{"compound": "thermal ALD of Ir on Ir(211) from Ir(acac)3, then HCOOH", "system": "doses: 10 Pa for 2 s then 100 Pa for 10 s, with 5 s purges, acac: acetylacetonate", "method": "a mean-field microkinetic model on rev-vdW-DF2 (worse than guessing on published processes)", "remark": "this model missed its lab check; every site acts as a step edge in the model; the model has no sink for the precursor's carbon, so any that stays limits growth; the precursor may go on decomposing, so the real window may end far lower; the film may be impure", "minimum temperature of the ALD window, scanned from 50 to 400 °C [°C]": 325}
{"compound": "thermally activated rhodium ALD on (100)-oriented Rh with (η5-C5H5)Rh(η2-C2H4)2, O3 and H2 pulsed in that order", "system": "doses: 10 Pa for 2 s then 100 Pa for 10 s then 100 Pa for 10 s, with 5 s purges", "method": "a mean-field microkinetic model on RPBE//rev-vdW-DF2 (worse than guessing on published processes)", "remark": "this model missed its lab check; the precursor already loosens a ligand as it lands; the model has no sink for the precursor's carbon, so any that stays limits growth; saturation is unsure, as dense layers rebuild the surface", "minimum temperature of the ALD window, scanned from 50 to 400 °C [°C]": 125}
{"compound": "thermal ALD of Ru on Ru(10-11) from Ru(dmbd)(CO)3, then O2, then H2", "system": "doses: 10 Pa for 2 s then 100 Pa for 10 s then 100 Pa for 10 s, with 5 s purges, dmbd: 2,3-dimethylbutadiene", "method": "a mean-field microkinetic model on optB88-vdW//rev-vdW-DF2 (worse than guessing on published processes)", "remark": "this model missed its lab check; the precursor already loosens a ligand as it lands; the model has no sink for the precursor's carbon, so any that stays limits growth; saturation is unsure, as dense layers rebuild the surface; near this end, the cycles swing, perhaps falsely, and their mean is taken", "minimum temperature of the ALD window, scanned from 50 to 400 °C [°C]": 75}
{"compound": "Ni thermal ALD on the Ni(111) surface with Ni(acac)2 as the precursor and O3 as the co-reactant", "system": "doses: 10 Pa for 2 s then 100 Pa for 10 s, with 5 s purges, acac: acetylacetonate", "method": "a mean-field microkinetic model on r2SCAN+rVV10//rev-vdW-DF2 (worse than guessing on published processes)", "remark": "this model missed its lab check; the growth of metal is probably false, as such processes give oxides; the model has no sink for the precursor's carbon, so any that stays limits growth; saturation is unsure, as dense layers rebuild the surface", "minimum temperature of the ALD window, scanned from 50 to 400 °C [°C]": 200}
{"compound": "MeCpPtMe3/H2 thermal ALD of Pt on Pt(111)", "system": "doses: 10 Pa for 2 s then 100 Pa for 10 s, with 5 s purges", "method": "a mean-field microkinetic model on r2SCAN+rVV10//rev-vdW-DF2 (worse than guessing on published processes)", "remark": "this model missed its lab check; the model has no sink for the precursor's carbon, so any that stays limits growth; the window has gaps", "minimum temperature of the ALD window, scanned from 50 to 400 °C [°C]": 300}
{"compound": "thermal ALD of W on W(110) from WBr5, then SiH4", "system": "doses: 10 Pa for 2 s then 100 Pa for 10 s, with 5 s purges", "method": "a mean-field microkinetic model on rev-vdW-DF2 (worse than guessing on published processes)", "remark": "this model missed its lab check; rests on which adsorbates are assumed to crowd each other; the film may be impure; by-products leave only because the model's crowding weakens their binding; near this end, the outcome rests on a by-product's vapour pressure, which is very unsure", "minimum temperature of the ALD window, scanned from 50 to 400 °C [°C]": 175}
{"compound": "MoSi2 thermal ALD using MoBr4 first, SiH4 second and H2 third, on the Mo/Si-terminated tetragonal MoSi2(110) substrate", "system": "doses: 10 Pa for 2 s then 100 Pa for 10 s then 100 Pa for 10 s, with 5 s purges", "method": "a mean-field microkinetic model on r2SCAN+rVV10//rev-vdW-DF2 (worse than guessing on published processes)", "remark": "this model missed its lab check; growth from the precursor alone may be false", "minimum temperature of the ALD window, scanned from 50 to 400 °C [°C]": 375}
{"compound": "thermal ALD of Cu on Cu(111) from Cu(hfac)2, then chd", "system": "doses: 10 Pa for 2 s then 100 Pa for 10 s, with 5 s purges, chd: 1,3-cyclohexadiene, hfac: hexafluoroacetylacetonate", "method": "a mean-field microkinetic model on rev-vdW-DF2 (worse than guessing on published processes)", "remark": "this model missed its lab check; the precursor already loosens a ligand as it lands; the model has no sink for the precursor's carbon, so any that stays limits growth; the precursor may go on decomposing, so the real window may end far lower; the film may be impure", "minimum temperature of the ALD window, scanned from 50 to 400 °C [°C]": 50}